NiGeTeO6 (P312, #149) | r²SCAN+U | site magnetic moment (max.): 1.76 Bohr magnetons | magnetic polarization J: 0.00 T | min(E_non-FM) − E_FM: -6 meV per magnetic atom
cobalt aluminum oxide (Fd-3m, #227) | HSE06 | site magnetic moment (max.): 2.50 Bohr magnetons | magnetic polarization J: 0.00 T | min(E_non-FM) − E_FM: -10 meV per magnetic atom [experimental value: ordered moment 1.9 μB (spinel, for Co, collinear, along [001])]
FeCoB3 (Cmcm) | r²SCAN | site magnetic moment (max.): 2.57 Bohr magnetons | magnetic polarization J: 0.88 T | magnitude of the spin polarization at the Fermi level: 13 % | min(E_non-FM) − E_FM: 22 meV per magnetic atom
Cs2KCuF6 double perovskite | r²SCAN+U | site magnetic moment (max.): 1.23 Bohr magnetons | magnetic polarization J: 0.00 T | min(E_non-FM) − E_FM: -1 meV per magnetic atom
LiV4O10 (Pmn2_1, #31) | r²SCAN+U | site magnetic moment (max.): 0.64 Bohr magnetons | magnetic polarization J: 0.00 T | min(E_non-FM) − E_FM: -9 meV per magnetic atom
Mn3Rh13 (Amm2) | r²SCAN | site magnetic moment (max.): 3.73 Bohr magnetons | magnetic polarization J: 0.00 T | magnitude of the spin polarization at the Fermi level: 0.00 % | min(E_non-FM) − E_FM: -102 meV per magnetic atom
LuFe4B (P6/mmm, #191) | r²SCAN | site magnetic moment (max.): 2.77 Bohr magnetons | magnetic polarization J: 1.28 T | magnitude of the spin polarization at the Fermi level: 6 % | min(E_non-FM) − E_FM: 26 meV per magnetic atom [experimental value: saturation moment per atom 0.87 μB (CeCo4B type, 4.2 K)]
copper cobaltite (I4_1/amd, #141) | r²SCAN+U | site magnetic moment (max.): 0.63 Bohr magnetons
CuCrHfSe4 (Imma, #74) | r²SCAN | site magnetic moment (max.): 2.95 Bohr magnetons | magnetic polarization J: 0.00 T | min(E_non-FM) − E_FM: -10 meV per magnetic atom
Cr2TiTe4 (C2/m) | r²SCAN | site magnetic moment (max.): 3.40 Bohr magnetons | magnetic polarization J: 0.52 T | magnitude of the spin polarization at the Fermi level: 100 % | min(E_non-FM) − E_FM: 30 meV per magnetic atom
VMo2O6 (P4_2/mnm, #136) | r²SCAN | site magnetic moment (max.): 1.14 Bohr magnetons | magnetic polarization J: 0.00 T | magnitude of the spin polarization at the Fermi level: 0.00 % | min(E_non-FM) − E_FM: -21 meV per magnetic atom
Ni34Re3O40 (I4/mmm) | r²SCAN+U | site magnetic moment (max.): 1.68 Bohr magnetons | magnetic polarization J: 0.05 T | min(E_non-FM) − E_FM: -93 meV per magnetic atom